Simulation summary

O vacancy close to the GaN(0001)/HfO2 interface, 0.8 Å inside the a-HfO2 layer, measured from interface 1 with the Ga-face (0001) of GaN / hybrid DFT (HSE06) (remark: one site in one model; one charge is only metastable; this method missed its lab check) / transition level above valence band of GaN (-1/-2) 4.24 eV
an N vacancy with added 2 H near the interface of Si3N4 on the polar faces of GaN, 6.0 Å into the GaN from interface 2, the N face, (000-1), of GaN against Si3N4 / DFT (r2SCAN) (remark: one site in one model; one charge is only metastable; the same calculation in HSE06 missed its lab check) / transition level above valence band of GaN (+1/0) 2.73 eV / transition level above valence band of GaN (+1/-1) 2.57 eV / transition level above valence band of GaN (0/-1) 2.40 eV
O on N's site with added H near the interface of Al2SiO5 on GaN(0001), d = 4.1 Å into GaN, interface 1: Ga-polar GaN(0001)/Al2SiO5 / TASK (remark: one site in one model; its depth differs with its charge; the same calculation in HSE06 missed its lab check) / transition level above valence band of GaN (+2/0) 1.88 eV
an Al vacancy near the interface of pseudomorphic Al0.5Ga0.5N on GaN(0001), 1.6 Å into the Al0.5Ga0.5N from interface 1, the Ga face, (0001), of GaN against Al0.5Ga0.5N, at a site bonded to 4 N / TASK (remark: one site in one model; the defect moves or rebonds away from this site; the same calculation in HSE06 missed its lab check) / transition level above valence band of GaN (+3/0) 0.15 eV